Computed values

Within DFT (r2SCAN), a magnesium–sulfur defect pair (Mg_Si–S_O) in low quartz (SiO2) (charge +2) is found to have a Bader charge of Si (one atom 4.6 Å from the defect's centre) of 3.22 e.
Within DFT (r2SCAN), a boron–oxygen defect pair (B_C–O_C) in 4H-SiC [P6_3mc, no. 186] (4H polytype, charge +1, on the C site with 4 Si at 1.89 Å and the C site with 4 Si at 1.88 to 1.90 Å, atom: Si with 2 C at 1.83 to 1.84 Å, 1 B at 1.85 Å and 1 O at 2.33 Å, 1.8 Å from the defect) is found to have a Bader charge of Si (ground state) of 2.42 e and a change in the Bader charge of Si (from the perfect crystal) of -0.31 e.